DFT results

Formula; Space group; Case; measured; Method; Remark; Result
In2ZnGeO6; #187; -; -; MACE-MPA-0 (machine-learned potential); -; single-crystal elastic constant C44 56.52 GPa
ScAl3O6; R-3; -; -; SevenNet-l3i5 (machine-learned potential); -; "single-crystal elastic constant C44 74.26 GPa; Poisson's ratio (Voigt–Reuss–Hill average) 0.249; v_L (polycrystal) 9.313 km/s; transverse wave speed c_T in a polycrystalline solid 5.387 km/s; Debye temperature derived from elastic moduli 824.4 K"
Al5Cr; #167; -; -; PET-OMat-S (machine-learned potential); -; single-crystal elastic constant C44 76.10 GPa
FeMgGe; #189; -; -; SevenNet-0 (machine-learned potential); -; "single-crystal elastic constant C44 41.28 GPa; Poisson's ratio (Voigt–Reuss–Hill average) 0.325; v_L (polycrystal) 4.831 km/s; transverse wave speed c_T in a polycrystalline solid 2.458 km/s; Debye temperature derived from elastic moduli 332.2 K"
tungsten mononitride (WN); #186; -; -; PET-MAD-S 1.6 (machine-learned potential); -; "single-crystal elastic constant C44 57.18 GPa; Poisson's ratio (Voigt–Reuss–Hill average) 0.358; v_L (polycrystal) 5.168 km/s; transverse wave speed c_T in a polycrystalline solid 2.428 km/s; Debye temperature derived from elastic moduli 356.9 K"
BaCaRu2O6; P4/mmm; -; -; MACE-MPA-0 (machine-learned potential); -; single-crystal elastic constant C44 50.47 GPa
L12 SnMg3; -; -; -; PBE; -; "single-crystal elastic constant C44 21.49 GPa; orientationally averaged unscreened plasma frequency 7.079 eV; direction-averaged ρλ 10.90 10⁻¹⁶ Ω m²; Poisson's ratio (Voigt–Reuss–Hill average) 0.272; v_L (polycrystal) 4.579 km/s; transverse wave speed c_T in a polycrystalline solid 2.564 km/s"
titanium nitride (TiN); #225; with the lattice vectors of ZrN; "unstrained TiN (B1, Fm-3m): Debye temperature 636 K (calorimetric, computed per mole of metal atoms, not per mole of all atoms, low-temperature specific heat); unstrained TiN (cubic, Fm-3m): Poisson's ratio 0.19"; LDA; -; "single-crystal elastic constant C44 130.8 GPa; Poisson's ratio (Voigt–Reuss–Hill average) 0.126; v_L (polycrystal) 6.938 km/s; transverse wave speed c_T in a polycrystalline solid 4.540 km/s; Debye temperature derived from elastic moduli 653.8 K"
Ga6P5As; #146; -; -; SevenNet-0 (machine-learned potential); -; single-crystal elastic constant C44 27.69 GPa
GaAlAs2; P3m1; -; -; MACE-MPA-0+D3(BJ) (machine-learned potential); -; "single-crystal elastic constant C44 26.50 GPa; Poisson's ratio (Voigt–Reuss–Hill average) 0.322; Vickers hardness H_V from an empirical formula 5.041 GPa; v_L (polycrystal) 5.335 km/s; transverse wave speed c_T in a polycrystalline solid 2.736 km/s; Debye temperature derived from elastic moduli 321.1 K"
magnesium plumbide (Mg2Pb); #164; -; Mg2Pb (Fm-3m): Poisson's ratio 0.21, Debye temperature 244 K; EAM (force field); doubtful: it relaxed to a cell whose proportions differ from the given one's by over 8%; "single-crystal elastic constant C44 12.87 GPa; Poisson's ratio (Voigt–Reuss–Hill average) 0.340; v_L (polycrystal) 3.153 km/s; transverse wave speed c_T in a polycrystalline solid 1.553 km/s; Debye temperature derived from elastic moduli 176.8 K"
AlGaN2; P3m1; -; -; MACE-MPA-0+D3(BJ) (machine-learned potential); -; "single-crystal elastic constant C44 91.73 GPa; Poisson's ratio (Voigt–Reuss–Hill average) 0.251; Vickers hardness H_V from an empirical formula 16.13 GPa; v_L (polycrystal) 8.240 km/s; transverse wave speed c_T in a polycrystalline solid 4.754 km/s; Debye temperature derived from elastic moduli 707.5 K"
Al6Cu2AgCo; #156; -; -; SevenNet-l3i5 (machine-learned potential); -; "single-crystal elastic constant C44 33.31 GPa; Poisson's ratio (Voigt–Reuss–Hill average) 0.355; v_L (polycrystal) 5.551 km/s; transverse wave speed c_T in a polycrystalline solid 2.633 km/s; Debye temperature derived from elastic moduli 354.5 K"
ScSbSTe2; R3m; -; -; optB88-vdW; -; "single-crystal elastic constant C44 26.17 GPa; Poisson's ratio (Voigt–Reuss–Hill average) 0.246; v_L (polycrystal) 3.786 km/s; transverse wave speed c_T in a polycrystalline solid 2.196 km/s; Debye temperature derived from elastic moduli 237.5 K"
MoSiC2; #156; -; -; PET-OMat-S (machine-learned potential); -; single-crystal elastic constant C44 32.45 GPa
MgZnSi2O6; R3; -; -; SevenNet-l3i5 (machine-learned potential); -; "single-crystal elastic constant C44 58.45 GPa; Poisson's ratio (Voigt–Reuss–Hill average) 0.288; v_L (polycrystal) 8.393 km/s; transverse wave speed c_T in a polycrystalline solid 4.577 km/s; Debye temperature derived from elastic moduli 725.6 K"
CoMoGe; #189; -; -; MACE-MPA-0 (machine-learned potential); -; "single-crystal elastic constant C44 104.6 GPa; Poisson's ratio (Voigt–Reuss–Hill average) 0.353; v_L (polycrystal) 5.723 km/s; transverse wave speed c_T in a polycrystalline solid 2.727 km/s; Debye temperature derived from elastic moduli 385.9 K"
Al3PAs2; #156; -; -; MACE-MPA-0 (machine-learned potential); -; single-crystal elastic constant C44 33.40 GPa
NiCuAl4; P4/mmm; -; -; SevenNet-l3i5 (machine-learned potential); -; "single-crystal elastic constant C44 45.75 GPa; Poisson's ratio (Voigt–Reuss–Hill average) 0.335; v_L (polycrystal) 6.397 km/s; transverse wave speed c_T in a polycrystalline solid 3.186 km/s; Debye temperature derived from elastic moduli 423.6 K"
SnNbSr2O6; #123; -; -; MACE-MPA-0 (machine-learned potential); -; single-crystal elastic constant C44 54.68 GPa
Ga2NP; #156; with the lattice vectors of Al2NP; -; PET-OMAD-S (machine-learned potential); -; single-crystal elastic constant C44 46.84 GPa
HgCsSb; #194; -; -; PBEsol; doubtful; "single-crystal elastic constant C44 9.72 GPa; Poisson's ratio (Voigt–Reuss–Hill average) 0.254; v_L (polycrystal) 2.553 km/s; transverse wave speed c_T in a polycrystalline solid 1.466 km/s; Debye temperature derived from elastic moduli 142.8 K"
Ga2W3Hf3; #155; -; -; PET-OMat-S (machine-learned potential); -; single-crystal elastic constant C44 68.53 GPa
Au; Fm-3m; -; C44 42 GPa (cubic, single crystal, 296.5 K); PBEsol; -; single-crystal elastic constant C44 36.67 GPa
Sn3Lu5; #193; -; -; PBEsol; -; "single-crystal elastic constant C44 47.44 GPa; Poisson's ratio (Voigt–Reuss–Hill average) 0.219; v_L (polycrystal) 3.755 km/s; transverse wave speed c_T in a polycrystalline solid 2.254 km/s; Debye temperature derived from elastic moduli 252.6 K"
ordered Sc0.8Al0.2N; #139; -; -; SevenNet-l3i5+D3(BJ) (machine-learned potential); -; "single-crystal elastic constant C44 154.0 GPa; Poisson's ratio (Voigt–Reuss–Hill average) 0.223; v_L (polycrystal) 9.879 km/s; transverse wave speed c_T in a polycrystalline solid 5.896 km/s; Debye temperature derived from elastic moduli 881.1 K"
Al3As2Sb; #119; with the lattice vectors of Ga3As2Sb; -; PET-MAD-S 1.6 (machine-learned potential); -; "single-crystal elastic constant C44 46.92 GPa; Poisson's ratio (Voigt–Reuss–Hill average) 0.266; v_L (polycrystal) 5.300 km/s; transverse wave speed c_T in a polycrystalline solid 2.992 km/s; Debye temperature derived from elastic moduli 339.9 K"
Ti2ZrN2O; #107; -; -; MACE-MPA-0 (machine-learned potential); -; "single-crystal elastic constant C44 69.05 GPa; Poisson's ratio (Voigt–Reuss–Hill average) 0.347; v_L (polycrystal) 7.859 km/s; transverse wave speed c_T in a polycrystalline solid 3.804 km/s; Debye temperature derived from elastic moduli 575.7 K"
ordered Cd0.2Zn0.8S; #160; -; -; Stillinger-Weber (force field); -; "single-crystal elastic constant C44 24.87 GPa; Poisson's ratio (Voigt–Reuss–Hill average) 0.336; v_L (polycrystal) 5.260 km/s; transverse wave speed c_T in a polycrystalline solid 2.614 km/s; Debye temperature derived from elastic moduli 318.0 K"
CdPbP2; R3m; -; -; PET-MAD-S 1.6 (machine-learned potential); -; "single-crystal elastic constant C44 19.00 GPa; Poisson's ratio (Voigt–Reuss–Hill average) 0.325; v_L (polycrystal) 3.753 km/s; transverse wave speed c_T in a polycrystalline solid 1.913 km/s; Debye temperature derived from elastic moduli 212.3 K"
GaCuSrP2; #119; -; -; WC; -; single-crystal elastic constant C44 6.99 GPa
Fe5B2Sn; #140; -; -; PET-OMat-S (machine-learned potential); -; "single-crystal elastic constant C44 98.43 GPa; Poisson's ratio (Voigt–Reuss–Hill average) 0.290; v_L (polycrystal) 5.725 km/s; transverse wave speed c_T in a polycrystalline solid 3.115 km/s; Debye temperature derived from elastic moduli 459.5 K"